crystal  space group  method  result
schafarzikite-type NiSb$_2$O$_4$  -  r2SCAN+U  shortest Sb–O bond length 1.94 angstrom; shortest Ni–O bond length 2.06 angstrom
Pd$_2$ZrTe$_3$  P2$_1$/m  r2SCAN+rVV10  shortest Pd–Te bond length 2.65 angstrom; shortest Zr–Te bond length 2.84 angstrom
norsethite BaMg(CO$_3$)$_2$  R-3m  DFT (r2SCAN)  shortest C–O bond length 1.28 angstrom; shortest Mg–O bond length 2.06 angstrom; shortest Ba–O bond length 2.94 angstrom
WAs$_2$  C2/m  DFT (r2SCAN)  shortest As–As distance 2.43 angstrom; shortest W–As bond length 2.58 angstrom
Zn$_2$Ge$_2$As$_3$P  C2  DFT (r2SCAN)  shortest Ge–P bond length 2.35 angstrom; shortest Zn–P bond length 2.36 angstrom; shortest Ge–As bond length 2.43 angstrom
ScTe  P6$_3$/mmc  DFT (r2SCAN)  shortest Sc–Te bond length 2.89 angstrom
Zn$_3$BeS$_4$  I-42m  DFT (r2SCAN)  shortest Be–S bond length 2.13 angstrom; shortest Zn–S bond length 2.32 angstrom
VO(PO4)  P4/n  r2SCAN+rVV10  shortest P–O bond length 1.54 angstrom; shortest V–O bond length 1.57 angstrom
Sc$_4$SeS$_5$  C2/m  DFT (r2SCAN)  shortest Sc–S bond length 2.46 angstrom; shortest Sc–Se bond length 2.77 angstrom
α-cristobalite SiO$_2$  -  DFT (r2SCAN)  shortest Si–O bond length 1.61 angstrom
Y$_4$C$_2$Te  R-3m  r2SCAN+rVV10  shortest Y–C bond length 2.51 angstrom; shortest Y–Te bond length 3.07 angstrom
Sr$_2$Cu  C2/m  r2SCAN+rVV10  shortest Cu–Cu distance 2.46 angstrom; shortest Sr–Cu bond length 3.11 angstrom
Sr2Al6O11  Pnnm  DFT (r2SCAN)  shortest Al–O bond length 1.74 angstrom; shortest Sr–O bond length 2.49 angstrom
GeNbTe  P4/nmm  r2SCAN+rVV10  shortest Ge–Ge distance 2.56 angstrom; shortest Ge–Nb bond length 2.70 angstrom; shortest Nb–Te bond length 2.90 angstrom
Cs2Sc2Sb2S  I4/mmm  r2SCAN+rVV10  shortest Sc–S bond length 2.47 angstrom; shortest Sc–Sb bond length 3.11 angstrom; shortest Cs–S bond length 3.50 angstrom
La$_2$O$_2$(O$_2$)  C2/m  DFT (r2SCAN)  shortest O–O distance 1.48 angstrom; shortest La–O bond length 2.41 angstrom
HgCd$_2$S$_3$  Cc  r2SCAN+rVV10  shortest Cd–S bond length 2.53 angstrom; shortest Hg–S bond length 2.55 angstrom
Sc$_6$SiS$_5$  C2/m  DFT (r2SCAN)  shortest Sc–Si bond length 2.59 angstrom; shortest Sc–S bond length 2.63 angstrom
EuCu5  P6/mmm  DFT (r2SCAN)  shortest Cu–Cu distance 2.49 angstrom; shortest Eu–Cu bond length 2.96 angstrom
Rb$_2$NaBiAt$_6$  Fm-3m  r2SCAN+rVV10  shortest Bi–At bond length 3.12 angstrom; shortest Na–At bond length 3.12 angstrom; shortest Rb–At bond length 4.41 angstrom
tetragonal SnO  -  r2SCAN+rVV10  shortest Sn–O bond length 2.22 angstrom
Gd3GaO6  Cmc21  DFT (r2SCAN)  shortest Ga–O bond length 1.84 angstrom; shortest Gd–O bond length 2.23 angstrom
ZnMn$_2$S$_4$  Fd-3m  DFT (r2SCAN)  shortest Zn–S bond length 2.33 angstrom; shortest Mn–S bond length 2.45 angstrom
Sc6AsS5  C2/m  DFT (r2SCAN)  shortest Sc–S bond length 2.60 angstrom; shortest Sc–As bond length 2.65 angstrom
GeTeSe  P1  r2SCAN+rVV10  shortest Ge–Se bond length 2.36 angstrom; shortest Ge–Te bond length 2.58 angstrom
FePdCl5  C2/c  r2SCAN+U+rVV10  shortest Fe–Cl bond length 2.15 angstrom; shortest Pd–Cl bond length 2.31 angstrom
RuSe$_2$  P2$_1$/m  r2SCAN+rVV10  shortest Ru–Se bond length 2.37 angstrom
β-GeTe  -  r2SCAN+rVV10  shortest Ge–Te bond length 2.97 angstrom
GaCeO3  Pnma, #62  r2SCAN+U  shortest Ga–O bond length 1.98 angstrom; shortest Ce–O bond length 2.38 angstrom
YPd$_2$Ge$_2$  I4/mmm  DFT (r2SCAN)  shortest Ge–Ge distance 2.42 angstrom; shortest Pd–Ge bond length 2.50 angstrom; shortest Y–Ge bond length 3.23 angstrom
ZrSnS$_3$  Pnma  r2SCAN+rVV10  shortest Zr–S bond length 2.54 angstrom; shortest Sn–S bond length 2.60 angstrom
Ca$_2$CuZn$_2$P$_3$  P6$_3$/mmc  DFT (r2SCAN)  shortest Cu–P bond length 2.32 angstrom; shortest Zn–P bond length 2.42 angstrom; shortest Ca–P bond length 2.93 angstrom